| crystal | space group | functional | remark | calculated band gap including spin-orbit coupling [eV] | experimental value |
|---|---|---|---|---|---|
| SnZrSe4 | P2/m | HSE06 | - | 0.00 | - |
| IrLa3C4 | C2/m | r²SCAN | - | 0.00 | - |
| Ir3PrB2 | P6/mmm | r²SCAN | 4f levels left out | 0.00 | - |
| PdAgTe3 | P-1 | HSE06 | - | 0.00 | - |
| Zr8C3Sb2N3 | P-3m1 | r²SCAN | - | 0.00 | - |
| MnTaZr | Imma | r²SCAN | - | 0.00 | - |
| Pb6Sb2AsI3 | C2/m | r²SCAN+rVV10 | - | 0.00 | - |
| BiAuMg3 | P2_1/m | HSE06 | - | 0.00 | - |
| Sn4Bi2Se7 | C2/m | HSE06 | - | 0.00 | - |
| MnTa2 | Cmcm | r²SCAN | - | 0.00 | - |
| KCoOsP2 | I-4m2 | HSE06 | - | 0.00 | - |
| La2PbSe | I41/amd | HSE06 | - | 0.00 | - |
| BaIr2Zn2B | P4/mmm | r²SCAN | - | 0.00 | - |
| Sn2Te2Se | R-3m | HSE06 | - | 0.00 | - |
| michenerite (PdBiTe) | - | HSE06 | - | 0.00 | band gap = 0 eV (cobaltite type, a metal, no gap) |
| MoTaZr2 | P4mm | r²SCAN | - | 0.00 | - |